DFT results

α-cristobalite SiO2(101) surface with 4.9 single silanol groups per nm², band of the O-H stretch of hydrogen-bonded OH bonded to Si (one mode per cell) at the reacting site before the step O-MoCl4* + BEt3 → O-MoEtCl3* + BEt2Cl (earlier: MoCl5 binds at O-H and loses Cl as HCl), in-plane cell area of 1.6 nm² by r2SCAN+rVV10 (remark: such values missed their lab check in r2SCAN+rVV10; rough for a hydrogen-bonded group) => anharmonic wavenumber (Morse estimate) 3417 cm-1
ZB ZnS(110) at a coverage of 1 H2S per top-layer Zn (2/3 as H2S*, 1/3 as SH* + H*), band of the S-H stretch of weakly hydrogen-bonded SH2 bonded to Zn (the higher in wavenumber of 2 such; one mode per cell) at the reacting site before the step S-H* + MoO2Cl2 → S-MoO2Cl* + HCl, in-plane cell area of 1.2 nm² by r2SCAN+rVV10 (remark: rough for a hydrogen-bonded group) => anharmonic wavenumber (Morse estimate) 2233 cm-1
hydroxylated m-HfO2(001) with 7.6 bridging OH/nm², band of the O-H stretch of hydrogen-bonded OH bonded to two Hf (one mode per cell) at the reacting site after the step O-H* + O-MoO2Cl* → (O)2MoO2* + HCl (earlier: MoO2Cl2 binds at O-H and loses Cl as HCl), in-plane cell area of 1.1 nm² by r2SCAN+rVV10 (remark: such values missed their lab check in r2SCAN+rVV10; the product may have lower forms; rough for a hydrogen-bonded group) => anharmonic wavenumber (Morse estimate) 2679 cm-1
β-Si3N4(0001) with surface densities of 6.0 nm⁻² for NH2 and 6.0 nm⁻² for NH, band of the N-H stretch of weakly hydrogen-bonded NH bonded to two Si (3 modes per cell) at the reacting site before the step N-H* + HfI4 → N-HfI3* + HI, in-plane cell area of 1.5 nm² by r2SCAN+rVV10 (remark: such values missed their lab check in r2SCAN+rVV10; rough for a hydrogen-bonded group) => anharmonic wavenumber (Morse estimate) 3222 cm-1
GaN(10-10), with one NH2 on each top Ga and one H on each top N, band of the N-H stretch of weakly hydrogen-bonded NH bonded to three Ga (one mode per cell) at the reacting site before the step N-H* + SiMe3(NMe2) → N-SiMe3* + HNMe2, 1.0 nm² cell by r2SCAN+rVV10 (remark: rough for a hydrogen-bonded group) => anharmonic wavenumber (Morse estimate) 3154 cm-1